{"compound": "polar orthorhombic (Pca21) ZrO2 with V on 6.25% of the cation sites and N on 3.12% of the anion sites", "system": "stress-free, one quasi-random Zr30V2O62N2 cell, single domain, axis 1 the long one and 3 along the polarization as counted from fluorite", "method": "HSE06", "remark": "not checked against measurements", "e31 [C m⁻²]": -2.69, "e32 [C m⁻²]": -1.94, "e15 [C m⁻²]": -0.53, "e24 [C m⁻²]": 0.65}